Computed values

[r²SCAN] YHfB4 (Pmmm): atomic volume = 11.0 Å³ per atom